Simulation summary

| Formula | Case | Method | Remark | Shortest Al-Si distance from the solute [Å] | Shortest Al-W distance from the solute [Å] | Shortest Al-Ta distance from the solute [Å] | Atoms-in-molecules (AIM) charge of the Al solute atom [e] | Al solute Voronoi volume [Å³] |
|---|---|---|---|---|---|---|---|---|
| Al substituting for Si at the tetragonal WSi2(110)/Ta-terminated WC-type TaN(0001) coincidence interface | ground-state solute site, one solute per 0.71 nm² of interface, lattice-matched at 4:9 surface cells with a 0.2° twist, TaN strained by 3.1% and 2.3% | DFT (r2SCAN) | an idealized interface, with no sites tried inside the TaN | 2.53 | 2.64 | 2.71 | 1.89 | 14.8 |